Computed values

| Formula | System | Method | Remark | Energy of the transition state relative to the gas-phase reactant [eV] |
|---|---|---|---|---|
| the reaction Ru(CH2CHCHCH2)(PhEt)* → Ru(CH2CHCHCH)(PhEt)* + H* on Ru(10-15) precovered with 5.9 CO per nm² | 1.69 nm² cell, PhEt: ethylbenzene | rev-vdW-DF2 | this method missed its lab check on clean surfaces' barriers; any barrier to entering the layer is left out | -3.39 |
| the reaction Mo(CH2CHCH2)Cp(CO)2* → Mo(CH2CHCH2)(CO)2* + (Cp)* on Mo(110) precovered with 1.1 (Cp) per nm² | 1.75 nm² cell | r²SCAN+rVV10//rev-vdW-DF2 | the same calculation in rev-vdW-DF2 missed its lab check on clean surfaces' barriers; the saddle has no imaginary mode on a rigid slab; a lower path may have been missed; DFT didn't follow the whole path | -3.65 |
| the reaction Ir(Me-amd)(CO)2* → Ir(CO)2* + Me-amd* on Ir(111) precovered with 7.4 Si per nm² | 1.61 nm² cell, Me-amd: N,N'-dimethylacetamidinate | r²SCAN+rVV10//rev-vdW-DF2 | the same calculation in rev-vdW-DF2 missed its lab check on clean surfaces' barriers; the barrier may be far too high, as the path may not begin at the reactant's lowest pose; the path may rise further; only an estimate, as no saddle converged | -2.11 |
| BH3* → BH2* + H* on Rh(111) precovered with 11.9 F/nm² | surface cell area 1.01 nm² | optB88-vdW//rev-vdW-DF2 | the same calculation in rev-vdW-DF2 missed its lab check on clean surfaces' barriers; any barrier to entering the layer is left out | -0.52 |